Calculated properties

We ran HSE12 on Sc3NO3 [P2_1/m] and found that its calculated energy gap is 2.9 eV. We ran DFT (PBEsol) on TiSmGe (100) [I4/mmm] (6.0 Å film) and found that its ⟨d_NN⟩ is 2.769 Å, its slab thickness d between the centres of the outermost atoms is 4.255 Å and its minimum interatomic distance is 2.600 Å. We ran HSE06@PBE on the (11-20) surface of LiBC [P63/mmc] (8.2 Å film) and found that its calculated energy gap is 1.8 eV. When the (010) surface of Ti3C2O [C2/m] (4.5 Å film) is calculated with PBEsol+DMFT, the calculated energy gap is 0.0 eV.